[DFT (PBEsol)] Mg-Sc-Rh compound MgScRh4 [No. 216], neutral Sc vacancy, 24-atom cell: density of states within about 0.4 eV of the Fermi level = 0.970 states/eV per atom
[TASK] Rh3PtTe8 [C2/m], neutral B interstitial, 36-atom cell: density of states within about 0.4 eV of the Fermi level = 0.338 states/eV per atom
[rVV10] tungsten vanadium selenide WV3Se8 [No. 8]: density of states within about 0.4 eV of the Fermi level = 0.473 states/eV per atom, spin polarisation near the Fermi level = -1.03 %, largest spin moment on one atom = 0.896 μB
[r²SCAN+SOC] Ta-Ni compound TaNi3 [No. 223]: density of states within about 0.4 eV of the Fermi level = 0.830 states/eV per atom